Simulation summary

Task: estimate the DFT-HSE06 result for a neutral Fe-on-Bi antisite defect (FeBi) (site 2 of 3) in lanthanum bismuth iron oxide (LaBi$_3$Fe$_4$O$_{12}$) (#6) (40-atom simulation cell).
Answer: calculated largest E$_g$ near the Fermi energy 2.186 eV, calculated HOMO-LUMO energy gap ΔE$_{HL}$ 2.186 eV, total spin moment m$_s$ of the cell 45 μB and maximum site-projected spin moment 4.180 μB

Task: estimate the r2SCAN+D3(BJ) result for Se on the O site (SeO) (site 4 of 4) in lanthanum zinc oxide (La$_2$ZnO$_4$) (#2) (site fraction 1/16).
Answer: energy of substitution 2.04 eV

Task: estimate the optB88-vdW result for a (010) slab of gold indium antimonide (Au$_3$In$_4$Sb$_2$) (#71) (9.4 Å thin film).
Answer: work function 4.39 eV

Task: estimate the DFT-PBEsol result for uranium vanadium oxide (UV$_2$O$_6$) (#162) (remark: doubtful).
Answer: average DOS within approximately ±0.4 eV of the Fermi level 0.746 states/eV per atom and spin polarisation in the vicinity of the Fermi level 86.16 %

Task: estimate the vdW-DF-cx result for the neutral Ag self-interstitial (Ag$_{\mathrm{i}}$) in intermetallic AgSnBi (#166) (24-atom simulation cell).
Answer: average DOS within approximately ±0.4 eV of the Fermi level 0.309 states/eV per atom

Task: estimate the HSEsol result for a two-dimensional crystal of copper tin chloride (Cu$_2$SnCl$_6$) (#148) (thickness 1 layer).
Answer: calculated energy gap 2.41 eV

Task: estimate the DFT-PBEsol result for MgCd2SeTe2 (Imm2).
Answer: calculated largest E$_g$ near the Fermi energy 0.946 eV and calculated HOMO-LUMO energy gap ΔE$_{HL}$ 0.946 eV

Task: estimate the r2SCAN+rVV10 result for a neutral Pt-on-Si antisite defect (PtSi) (site 4 of 8) in titanium platinum nickel silicide (Ti$_6$PtNiSi$_8$) (#6) (32-atom simulation cell).
Answer: average DOS within approximately ±0.4 eV of the Fermi level 0.583 states/eV per atom

Q: What does DFT-PBEsol give for the (100) surface of Rh4Pt5 (I4/mmm) (8.2 Å film)?
A: The work function is 4.95 eV.

Task: estimate the r2SCAN+D4 result for Mg on the Zn site (MgZn) (site 1 of 6) in silver zinc indium sulfide (AgZn$_3$InS$_5$) (#1) (site fraction 1/12).
Answer: calculated largest E$_g$ near the Fermi energy 1.831 eV and calculated HOMO-LUMO energy gap ΔE$_{HL}$ 1.831 eV

Task: estimate the PET-OMat-S (machine-learned potential) result for AgSbSe$_3$ (#12).
Answer: bulk elastic modulus 30 GPa

Task: estimate the DFT-r2SCAN result for Hf on the Zr site (HfZr) in intermetallic ZrTaCo$_4$ (#216) (site fraction 1/4).
Answer: a-axis lattice constant 6.838 Å, average distance from the impurity site to the 16 nearest atoms 2.859 Å and change in average atomic volume -0.318 %

Q: What does r2SCAN+rVV10 give for a (110) slab of manganese ruthenium iridium germanide (MnRuIrGe) (#216) (4.2 Å thin film) (remark: doubtful)?
A: The work function is 4.54 eV.

Task: estimate the r2SCAN+D3(BJ) result for P on the S site (PS) in K$_2$WO$_3$S (#2) (site fraction 1/4).
Answer: energy of substitution 3.11 eV

Q: What does MGGAC give for Ag on the Cd site (AgCd) in cadmium indium gallium oxide (CdInGaO$_4$) (#8) (site fraction 1/4)?
A: The maximum site-projected spin moment is 0.515 μB.

Q: What does DFT-r2SCAN give for Al on the Zn site (AlZn) (site 1 of 3) in magnesium lanthanum zinc silicide (MgLa$_2$Zn$_4$Si$_3$) (#21) (site fraction 1/12)?
A: The a-axis lattice constant is 5.981 Å, the unit cell dimension b is 5.996 Å, the unit-cell parameter c is 10.75 Å, the average distance from the impurity site to the 4 nearest atoms is 2.552 Å and the change in average atomic volume is 0.329 %.

Task: estimate the OFR2 result for a neutral Cu monovacancy (VCu) (site 1 of 2) in Cu$_3$SbTe$_4$ (#121) (40-atom simulation cell).
Answer: average DOS within approximately ±0.4 eV of the Fermi level 0.412 states/eV per atom

Q: What does DFT-PBEsol give for a neutral Y monovacancy (VY) in yttrium hafnium phosphide (Y$_2$HfP$_3$) (#139) (30-atom cell, μ$_i$ = μ$_i$(pure element))?
A: The formation energy is 5.13 eV.

Task: estimate the DFT (LDA) result for an intermetallic CrAl$_3$(0001) slab (#194) (4.5 Å thin film) (remark: doubtful).
Answer: work function 4.82 eV

Task: estimate the PBEsol+D3 result for In on the Ga site (InGa) (site 3 of 6) in Ga$_6$AlP$_6$As (#160) (site fraction 1/18).
Answer: calculated largest E$_g$ near the Fermi energy 1.205 eV and calculated HOMO-LUMO energy gap ΔE$_{HL}$ 1.205 eV

Q: What does DFT-r2SCAN give for the (100) surface of Ru3PtNi2 (Pmma) (5.6 Å film)?
A: The work function is 4.90 eV.

Task: estimate the PET-MAD-S 1.6 (machine-learned potential) result for LaPt4Zn2Al (R-3m).
Answer: G$_H$ 47.03 GPa, VRH-averaged elastic modulus E 125.4 GPa, elastic constant C$_{11}$ 222.4 GPa, elastic constant C$_{12}$ 118.5 GPa, elastic constant C$_{13}$ 79.35 GPa and elastic constant C$_{33}$ 160.5 GPa

Task: estimate the DFT-PBEsol result for Ba$_4$SSe$_3$ (#47).
Answer: formation energy per atom -2.09 eV per atom

Q: What does vdW-DF give for N on the O site (NO) in CuSO$_4$ (#112) (site fraction 1/16)?
A: The total spin moment m$_s$ of the cell is 1.967 μB and the maximum site-projected spin moment is 0.533 μB.